{"formula": "CuPt-ordered GaAlAs₂", "xc": "PBE", "remark": "without LO-TO splitting", "top optical phonon [cm⁻¹]": 348}
{"formula": "Zr₃TiSi₄", "sg": "Pm", "xc": "PET-OMAD-S (machine-learned potential)", "remark": "without LO-TO splitting", "top optical phonon [cm⁻¹]": 410}
{"formula": "PbSi₃C₂Ge₂", "sg": "P3m1", "xc": "MACE-MPA-0 (machine-learned potential)", "remark": "without LO-TO splitting", "top optical phonon [cm⁻¹]": 738}
{"formula": "Ag2TiMoO6", "sg": "P4/mmm", "xc": "PBE", "remark": "without LO-TO splitting", "top optical phonon [cm⁻¹]": 728}
{"formula": "Sc₂Ru₃Fe₃C₂", "sg": "P-4m2", "xc": "PBE", "remark": "without LO-TO splitting", "top optical phonon [cm⁻¹]": 705}
{"formula": "Ni₃Al (trinickel aluminide)", "sg": "Fm-3m", "case": "at 3 GPa", "xc": "EAM (force field)", "remark": "without LO-TO splitting", "top optical phonon [cm⁻¹]": 361}
{"formula": "BC8 silicon", "case": "+3% biaxial strain in the (001) plane", "xc": "PBEsol", "remark": "without LO-TO splitting", "top optical phonon [cm⁻¹]": 433, "experiment": "unstrained Si (diamond, Fd-3m): highest zone-centre phonon 521 cm⁻¹ (Raman scattering)"}
{"formula": "zinc-blende CdSe", "sg": "F-43m", "case": "at 4 GPa", "xc": "Stillinger-Weber (force field)", "remark": "without LO-TO splitting", "top optical phonon [cm⁻¹]": 275, "experiment": "CdSe (zincblende, F-43m) at ambient pressure: zone-centre TO phonon 169 cm⁻¹ (300 K)"}
{"formula": "Rb₂PtH₆", "sg": "Fm-3m", "case": "on the lattice of Cs2PtH6", "xc": "PBEsol", "remark": "without LO-TO splitting", "top optical phonon [cm⁻¹]": 2086}
{"formula": "HfSiC2", "sg": "P63mc", "xc": "PBEsol", "remark": "without LO-TO splitting", "top optical phonon [cm⁻¹]": 838}
{"formula": "Pt₂Bi₃", "sg": "P6₃/mmc", "xc": "PBEsol", "remark": "without LO-TO splitting", "top optical phonon [cm⁻¹]": 129}
{"formula": "HfSi₂GeO₈", "sg": "Pm", "xc": "SevenNet-l3i5 (machine-learned potential)", "remark": "without LO-TO splitting", "top optical phonon [cm⁻¹]": 1072}
{"formula": "CuAu-ordered Ga₂AsSb", "case": "+2.4% biaxial strain in the (001) plane", "xc": "PBEsol", "remark": "without LO-TO splitting", "top optical phonon [cm⁻¹]": 237}
{"formula": "cubic perovskite BaMoO₃", "case": "at 20 GPa", "xc": "r2SCAN", "remark": "without LO-TO splitting", "top optical phonon [cm⁻¹]": 669}
{"formula": "SnSi₇", "sg": "Pmm2", "xc": "PET-OMAD-S (machine-learned potential)", "remark": "without LO-TO splitting", "top optical phonon [cm⁻¹]": 491}
{"formula": "NaCl-type indium monotelluride", "case": "at 1.5 GPa", "xc": "PBE", "remark": "without LO-TO splitting", "top optical phonon [cm⁻¹]": 88}